Simulation summary

amorphous SiO2 with 4.1 OH per nm², band of the antisymmetric C-H stretch of CH3 bonded to N (the lower in wavenumber of 2 such; 2 modes per cell) at the reacting site before the step O-H* + (O)2Hf(C5H5)(NMe2)* → (O)3Hf(C5H5)* + HNMe2 (earlier: HfCp(NMe2)3 binds at O-H and loses NMe2 as HNMe2, then the grafted group loses NMe2 as HNMe2 to another O-H), 1.5 nm² cell by r²SCAN+rVV10 (remark: not checked against measurements; one small patch, and a learned potential made the glass) => IIR per cell (E ⊥ surface) 29 km/mol